Simulation summary

Crystal & Symmetry & Theory & Atomic volume [Å³ per atom] \\
\hline
Sc3RuPt2 & C2/m & HSE06 & 17.0 \\